Simulation summary

Task: estimate the hybrid DFT (HSE06) result for Cs2F6Pb [#164] (external pressure of 4.5 GPa).
Answer: calculated smallest direct gap 5.947 eV

Task: estimate the hybrid DFT (HSE06) result for CsF6LiNi [#149].
Answer: calculated smallest direct gap 4.712 eV